DFT results

* TiRuSi (P-62m): HSE06 (remark: doubtful: it includes the strain energy of another functional's geometry) ΔEf -0.99 eV per atom
* CoPdSi2 (Pmc21), on the lattice of IrPdSi2: HSE06 density of electronic states g(E) within roughly 0.2 eV on either side of the Fermi level 0.127 states/eV per atom
* KNaTeBr₆ (P312, trigonal), +1% axial strain along [112̄0] at fixed cross-section: B3PW91 calculated Eg 3.71 eV
* BS (R3m, rhombohedral): rev-vdW-DF2 ΔEf -0.51 eV per atom
* Rb₂K₂BeP₂ (R3̄m, rhombohedral): r²SCAN average volume per atom 34.3 Å^3/atom
* TiTe (I41md): GGA-PBEsol lowest optical-branch frequency at the BZ center (negative for an imaginary mode) 114.3 cm-1
* LiNbO3-type MgTiO3 (R3c), +2% uniaxial strain along [11-20]: HSE06 calculated Eg 5.07 eV; vs lab value: unstrained MgTiO3 (R-3): band gap 3.7 eV (298 K)
* Ba₂OPo (P4/nmm, tetragonal): GGA-PBEsol directionally averaged hole effective mass (harmonic mean) 0.545 m_0, Voigt–Reuss–Hill shear modulus 16.61 GPa, E_Hill 43.32 GPa, single-crystal elastic constant C11 62.27 GPa, single-crystal elastic constant C12 43.94 GPa
* VTaC (R3m): r²SCAN average volume per atom 12.5 Å^3/atom
* NaLaTe₂ (R3̄m, rhombohedral): DD-RSH-CAM calculated Eg 2.28 eV
* CaCd₂Ag₂ (I4/mmm, tetragonal), keeping the CaAu₂Ag₂ lattice: MS-B86bl density of electronic states g(E) within roughly 0.2 eV on either side of the Fermi level 0.445 states/eV per atom
* MgPb₄S₅ (Immm, orthorhombic): HSE06 calculated direct band gap 1.277 eV
* HfTiVN3 (P3m1): r2SCAN+SOC ΔEf -1.62 eV per atom
* TiRhAs (F4̄3m, cubic): LAK effective mass of electrons 0.63 m_0
* Rh₂CdIn₃ (Fmmm, orthorhombic): MACE-MPA-0 (machine-learned potential) average volume per atom 21.7 Å^3/atom
* MgCdZnSe3 (R3m), on the lattice of MgCdZnS3: HSEsol calculated direct band gap 2.501 eV